Simulation summary

Q: What does r2SCAN molecular dynamics give for one impact of a neutral 25 eV He atom on clean m-HfO2(-111) (θ = 0° from the surface normal, impact parameter b = 0.80 Å (O, depth 1.2 Å) and 1.59 Å (Hf, depth 1.2 Å), T_slab = 0 K, depth = 0 at the topmost host atom, negative above) (remark: one trajectory, not a mean)?
A: The nearest-neighbor distance dNN of the projectile at 13.1 fs is 1.60 Å, the nearest-neighbor distance dNN of the projectile at 15.2 fs is 1.78 Å, the nearest-neighbor distance dNN of the projectile at 26 fs is 1.18 Å, the nearest-neighbor distance dNN of the projectile at 41.7 fs is 1.32 Å, the nearest-neighbor distance dNN of the projectile at 85.3 fs is 1.54 Å and the nearest-neighbor distance dNN of the projectile at 179.6 fs is 1.86 Å.

Q: What does r2SCAN molecular dynamics give for one impact of a neutral 25 eV Ar atom on monolayer WSe2 (at normal incidence, trajectory 1.12 Å from the outermost Se and 1.16 Å from W lying 1.7 Å below the top, 0 K substrate, depths referenced to the uppermost host atom, positive downward, negative above it) (remark: one trajectory, not a mean)?
A: The nearest-neighbor distance dNN of the projectile at 59.8 fs is 2.49 Å, the nearest-neighbor distance dNN of the projectile at 75 fs is 2.64 Å, the nearest-neighbor distance dNN of the projectile at 88.1 fs is 2.96 Å, the nearest-neighbor distance dNN of the projectile at 112.3 fs is 3.61 Å and the nearest-neighbor distance dNN of the projectile at 124.1 fs is 4.11 Å.

Task: estimate the r2SCAN molecular dynamics result for one impact of a neutral 35 eV Ar atom on clean amorphous Al2O3 surface (θ = 0° from the surface normal, impact parameter b = 0.79 Å (O, depth 0.6 Å) and 0.88 Å (Al, depth 1.2 Å), T_slab = 0 K, depth = 0 at the topmost host atom, negative above) (remark: one trajectory, not a mean; a learned potential made the glass).
Answer: nearest-neighbor distance dNN of the projectile at 42.8 fs 2.32 Å, nearest-neighbor distance dNN of the projectile at 66.4 fs 2.56 Å, nearest-neighbor distance dNN of the projectile at 109.7 fs 2.92 Å, nearest-neighbor distance dNN of the projectile at 130.4 fs 3.13 Å, nearest-neighbor distance dNN of the projectile at 149.7 fs 3.41 Å and nearest-neighbor distance dNN of the projectile at 191 fs 3.97 Å

Task: estimate the r2SCAN molecular dynamics result for one impact of a neutral 5 eV H atom on pristine (100) facet of MgO (incident along the normal, aimed at a point 0.1 Å from the highest Mg atom, on a line that passes 0.10 Å from Mg at the top and 0.09 Å from O 2.1 Å below the top, slab at 0 K, depths below the host's highest atom, negative above it) (remark: one trajectory, not a mean).
Answer: nearest-neighbor distance dNN of the projectile at 0.3 fs 3.35 Å, nearest-neighbor distance dNN of the projectile at 2.3 fs 2.72 Å, nearest-neighbor distance dNN of the projectile at 4.3 fs 2.09 Å, nearest-neighbor distance dNN of the projectile at 6.4 fs 1.47 Å, nearest-neighbor distance dNN of the projectile at 8.7 fs 1.09 Å and nearest-neighbor distance dNN of the projectile at 10.3 fs 1.34 Å

Q: What does r2SCAN molecular dynamics give for one impact of a neutral 15 eV Ar atom on reconstructed clean β-Si3N4(0001) (θ = 0° from the surface normal, impact parameter b = 1.78 Å (N, depth 0.8 Å) and 0.46 Å (Si, depth 1.9 Å), T_slab = 0 K, depth = 0 at the topmost host atom, negative above) (remark: one trajectory, not a mean)?
A: The nearest-neighbor distance dNN of the projectile at 59.9 fs is 2.57 Å, the nearest-neighbor distance dNN of the projectile at 76.7 fs is 2.54 Å, the nearest-neighbor distance dNN of the projectile at 93.6 fs is 2.74 Å, the nearest-neighbor distance dNN of the projectile at 107.6 fs is 3.04 Å, the nearest-neighbor distance dNN of the projectile at 121.6 fs is 3.27 Å and the nearest-neighbor distance dNN of the projectile at 135.7 fs is 3.56 Å.

Task: estimate the r2SCAN molecular dynamics result for one impact of a neutral 50 eV Ar atom on monolayer graphene in vacuum (arriving at 90° to the surface plane, directed at a point 0.1 Å from the center of the broadest gap among the uppermost atoms, line of approach 1.32 and 1.36 Å from two top carbon atoms, target at 0 K, depths beneath the host's outermost atom, negative toward the vacuum) (remark: one trajectory, not a mean).
Answer: nearest-neighbor distance dNN of the projectile at 41.2 fs 2.45 Å, nearest-neighbor distance dNN of the projectile at 81.8 fs 2.85 Å, nearest-neighbor distance dNN of the projectile at 115.4 fs 2.78 Å, nearest-neighbor distance dNN of the projectile at 137.8 fs 2.87 Å, nearest-neighbor distance dNN of the projectile at 158.7 fs 3.30 Å and nearest-neighbor distance dNN of the projectile at 178.9 fs 3.47 Å

Task: estimate the r2SCAN molecular dynamics result for one impact of a neutral 25 eV H atom on clean Si(100)-p(2×2) (buckled dimers) + 13.5 F/nm² (θ = 0°, aim point 0.1 Å from the topmost Si atom, impact parameters 1.30 Å to F at 0.8 Å above the top and 1.50 Å to F at 0.6 Å above the top, T = 0 K, depth positive below the host's topmost atom and negative above) (remark: the pseudopotentials make the closest collision's repulsion too low; one trajectory, not a mean).
Answer: nearest-neighbor distance dNN of the projectile at 0.1 fs 2.86 Å, nearest-neighbor distance dNN of the projectile at 1 fs 2.32 Å, nearest-neighbor distance dNN of the projectile at 2 fs 1.83 Å, nearest-neighbor distance dNN of the projectile at 2.9 fs 1.45 Å, nearest-neighbor distance dNN of the projectile at 4 fs 0.81 Å and nearest-neighbor distance dNN of the projectile at 4.5 fs 0.70 Å

Task: estimate the r2SCAN molecular dynamics result for one impact of a neutral 35 eV Ar atom on (2×1)-O phase on Mo(110), with half a monolayer of O in threefold hollow sites (θ = 0°, aim point 0.1 Å from the topmost Mo atom, impact parameters 1.77 Å to O at 1.1 Å above the top and 1.78 Å to O at 1.1 Å above the top, T = 0 K, depth positive below the host's topmost atom and negative above) (remark: one trajectory, not a mean).
Answer: nearest-neighbor distance dNN of the projectile at 1 fs 3.55 Å, nearest-neighbor distance dNN of the projectile at 6 fs 3.00 Å, nearest-neighbor distance dNN of the projectile at 11 fs 2.51 Å, nearest-neighbor distance dNN of the projectile at 16 fs 2.14 Å, nearest-neighbor distance dNN of the projectile at 22.4 fs 1.59 Å and nearest-neighbor distance dNN of the projectile at 24.7 fs 1.48 Å

Task: estimate the r2SCAN molecular dynamics result for one impact of a neutral 15 eV Ar atom on GaN(0001), with three Cl for every four top Ga atoms (incident along the normal, aimed at a point 0.1 Å from the middle of the widest gap between the top atoms, on a line that passes 0.89 Å from Ga 0.1 Å below the top and 0.96 Å from N 0.7 Å below the top, slab at 0 K, depths below the host's highest atom, negative above it) (remark: one trajectory, not a mean).
Answer: nearest-neighbor distance dNN of the projectile at 53.5 fs 1.81 Å, nearest-neighbor distance dNN of the projectile at 59.1 fs 1.93 Å, nearest-neighbor distance dNN of the projectile at 101.2 fs 2.54 Å, nearest-neighbor distance dNN of the projectile at 143.3 fs 3.17 Å, nearest-neighbor distance dNN of the projectile at 162.9 fs 3.25 Å and nearest-neighbor distance dNN of the projectile at 202.2 fs 3.94 Å

Task: estimate the r2SCAN molecular dynamics result for one impact of a neutral 25 eV Ar atom on α-cristobalite SiO2(101) with 4.9 single silanols per nm², after adding 4.9 HCl per nm² (incident along the normal, aimed at a point 0.1 Å from the highest Si atom, on a line that passes 1.42 Å from Cl 2.3 Å above the top and 0.07 Å from H 0.8 Å above the top, slab at 0 K, depths below the host's highest atom, negative above it) (remark: one trajectory, not a mean).
Answer: nearest-neighbor distance dNN of the projectile at 1.2 fs 3.70 Å, nearest-neighbor distance dNN of the projectile at 7.1 fs 3.11 Å, nearest-neighbor distance dNN of the projectile at 13 fs 2.56 Å, nearest-neighbor distance dNN of the projectile at 19 fs 2.12 Å, nearest-neighbor distance dNN of the projectile at 24 fs 1.96 Å and nearest-neighbor distance dNN of the projectile at 26.7 fs 1.99 Å

Task: estimate the r2SCAN molecular dynamics result for one impact of a neutral 5 eV Cl atom on Ru(0001) without adsorbates (normally incident on a substrate at 0 K, aimed 0.1 Å off the outermost ruthenium atom, along a line 0.10 Å from top-layer ruthenium and 1.48 Å from ruthenium 2.0 Å beneath the top, depths from the outermost substrate atom, negative on the vacuum side) (remark: one trajectory, not a mean).
Answer: nearest-neighbor distance dNN of the projectile at 75.5 fs 3.63 Å, nearest-neighbor distance dNN of the projectile at 101.3 fs 3.92 Å, nearest-neighbor distance dNN of the projectile at 181.7 fs 4.05 Å, nearest-neighbor distance dNN of the projectile at 262.1 fs 3.58 Å, nearest-neighbor distance dNN of the projectile at 334.1 fs 2.17 Å and nearest-neighbor distance dNN of the projectile at 392.2 fs 2.47 Å

Task: estimate the r2SCAN molecular dynamics result for one impact of a neutral 5 eV H atom on W(110) without adsorbates (incidence along the surface normal, impact parameter 0.87 Å with respect to first-layer W and 0.84 Å with respect to W at 2.1 Å depth, surface temperature 0 K, depth counted downward from the top host atom) (remark: one trajectory, not a mean; leaves out the loss to the electrons, which may be larger).
Answer: nearest-neighbor distance dNN of the projectile at 0.3 fs 2.85 Å, nearest-neighbor distance dNN of the projectile at 2.1 fs 2.25 Å, nearest-neighbor distance dNN of the projectile at 3.8 fs 1.68 Å, nearest-neighbor distance dNN of the projectile at 5.7 fs 1.24 Å, nearest-neighbor distance dNN of the projectile at 6 fs 1.23 Å and nearest-neighbor distance dNN of the projectile at 7.8 fs 1.56 Å